DFT results

DFT-HSE06 gives MgLu2B6 [P63/mmc] (remark: doubtful: it includes the strain energy of another functional's geometry) an E_rel (reference: P6/mmm ordering, 67% unlike pairs) of 22.67 meV atom⁻¹.